DFT-r2SCAN predicts that a Fe-on-Hf substitution (FeHf) in tetragonal Hf2Si (space group I4/mcm, #140) (1 in 16) has a cell length a of 6.504 Å, a unit-cell parameter c of 5.167 Å, a mean dopant–neighbour distance over the 15 closest atoms of 3.132 Å and a volume change per atom of -1.687 %. DFT-r2SCAN predicts that hexagonal Mg6CuGa2 (space group P-62m, #189) has a cell length a of 7.794 Å and a unit-cell parameter c of 3.225 Å. DFT-r2SCAN predicts that a Pb-on-W substitution (PbW) in tetragonal WGe2 (space group I4/mmm, #139) (20% Pb) has a cell length a of 3.463 Å, a unit-cell parameter c of 8.346 Å, a mean dopant–neighbour distance over the 10 closest atoms of 2.978 Å and a volume change per atom of 10.77 %. DFT-r2SCAN predicts that In2CuAu3Sn3 (space group P3m1) has a cell length a of 4.609 Å and a unit-cell parameter c of 11.19 Å.